DFT results

Calculations on CsCuTlBi intermetallic in R3m, no. 160 with LDA yield a mean density of states in a window of roughly ±0.2 eV centred on EF of 0.256 states/eV per atom and a mean Fermi velocity ⟨vF⟩ of 4.297 10⁵ m/s. Calculations on Pd2TeSeS2 in P1 (-1% biaxial strain in the (001) plane) with HSE06 yield a calculated Eg (direct) of 1.731 eV.